Computed values

crystal; system; theory; remark; ΔE_elec of reaction [eV]; reaction Gibbs energy at 200 °C with all gaseous species at partial pressures of 1 bar [eV]; reaction Gibbs energy at 300 °C with all gaseous species at partial pressures of 1 bar [eV]; reaction Gibbs energy at 400 °C with all gaseous species at partial pressures of 1 bar [eV]
reaction 5/2 [AlCl3]2(g) + TiF4(g) + 7/2 H2(g) → TiAl(s) + 4 AlCl2F(g) + 7 HCl(g); -; RPBE//rev-vdW-DF2; this method missed its lab check, putting depositions too far uphill; 9.20; 5.96; 5.32; 4.68
the reaction 2 Ni(CH2CHCH2)Cp(g) + SiCl4(g) + 8/5 H2(g) → Ni2Si(s) + 16/5 CpH(g) + 4 HCl(g); -; r²SCAN+rVV10//rev-vdW-DF2; this method missed its lab check, putting depositions too far uphill; 1.36; -0.61; -1.00; -1.37
reaction MoH2Cp2(g) + 3 SiH2I2(g) → MoSi2(s) + SiI2(g) + 5 C2H2(g) + 4 H2(g) + 4 I(g); -; RPBE//rev-vdW-DF2; this method missed its lab check, putting depositions too far uphill; 15.95; 9.00; 7.67; 6.33
the reaction Co(iPr-dad)2(g) + 2 SiH4(g) → CoSi2(s) + 8/3 CH3CCH(g) + 2 CH3CN(g) + C2H4(g) + 2 HCN(g) + 26/3 H2(g); iPr-dad: 1,4-diisopropyl-1,4-diazabutadiene; RPBE//rev-vdW-DF2; this method missed its lab check, putting depositions too far uphill; 8.18; -2.93; -4.88; -6.84
reaction Ir(CH2CHCH2)3(g) + Al(CH3)3(g) → IrAl(s) + 6 C2H4(g); -; RPBE//rev-vdW-DF2; this method missed its lab check, putting depositions too far uphill; -1.14; -4.05; -4.62; -5.17
reaction Rh(acac)(CO)2(g) + 6 H2O(g) → Rh(s) + 3 CO2(g) + 4 CO(g) + 19/2 H2(g); acac: acetylacetonate; RPBE//rev-vdW-DF2; this method missed its lab check, putting depositions too far uphill; 6.53; -1.03; -2.19; -3.37
the reaction 2 AlH3(N(CH3)3)(g) + 2 MoOCl4(g) → Mo(s) + MoO2Cl2(g) + 2 AlCl3(g) + 2 N(CH3)3(g) + 3 H2(g); -; optB88-vdW//rev-vdW-DF2; this method missed its lab check, putting depositions too far uphill; -4.65; -7.32; -7.84; -8.35
reaction Ru(acac)3(g) + [Al(N(CH3)2)3]2(g) → Ru(s) + 2 Al(N(CH3)2)2(acac)(g) + Hacac(g) + 2 CH3NCH2(g) + 1/2 H2(g); Hacac: acetylacetone (enol), acac: acetylacetonate; rev-vdW-DF2; this method missed its lab check, putting depositions too far uphill; 0.00; -3.35; -3.97; -4.58
the reaction 3/2 RuSi(s) + Ru(tmm)(CO)3(g) → 3/2 SiO2(s) + 5/2 Ru(s) + 11/2 C(s) + 3/2 CH4(g); tmm: trimethylenemethane; rev-vdW-DF2; this method missed its lab check, putting depositions too far uphill; -8.85; -8.36; -8.26; -8.16
the reaction Ir(acac)3(g) + 9/2 CH3OH(g) → Ir(s) + 6 CH3CHO(g) + 3/2 C2H4(g) + 9/2 HCHO(g); acac: acetylacetonate; rev-vdW-DF2; this method missed its lab check, putting depositions too far uphill; 6.78; 0.41; -0.71; -1.82
reaction 37/2 Mo(s) + Mo(C6H6)(CO)3(g) → 9 Mo2C(s) + 3/2 MoO2(s) + 3 H2(g); -; r²SCAN+rVV10//rev-vdW-DF2; this method missed its lab check, putting depositions too far uphill; -9.84; -11.17; -11.25; -11.35
reaction Ti(N(CH3)2)3Cp(g) + 2 SiCl4(g) + 5 H2(g) → TiSi2(s) + 3 CH3NCH2(g) + 5/2 C2H4(g) + 8 HCl(g); -; optB88-vdW//rev-vdW-DF2; this method missed its lab check, putting depositions too far uphill; 10.71; 6.02; 5.08; 4.15
reaction Al(C2H5)3(g) + Co(CO)3(NO)(g) → CoAl(s) + 3 C2H4(g) + 3 CO(g) + 3/2 H2(g) + NO(g); -; rev-vdW-DF2; this method missed its lab check, putting depositions too far uphill; 5.31; 0.62; -0.22; -1.06
the reaction Ni(CO)4(g) + Si2H6(g) → NiSi2(s) + 4 CO(g) + 3 H2(g); -; r²SCAN+rVV10//rev-vdW-DF2; this method missed its lab check, putting depositions too far uphill; 1.41; -1.74; -2.34; -2.93
reaction Sc(Me-amd)Cp2(g) + 5/2 [AlCl3]2(g) + 7 H2(g) → Al3Sc(s) + Al(Me-amd)Cl2(g) + AlCp(g) + CpH(g) + 13 HCl(g); Me-amd: N,N'-dimethylacetamidinate; RPBE//rev-vdW-DF2; this method missed its lab check, putting depositions too far uphill; 15.63; 11.48; 10.62; 9.79
reaction Ta(N(CH3)2)5(g) + 2/3 Si3H8(g) → TaSi2(s) + 5 CH3NCH2(g) + 31/6 H2(g); -; optB88-vdW//rev-vdW-DF2; this method missed its lab check, putting depositions too far uphill; 5.70; -0.92; -2.08; -3.26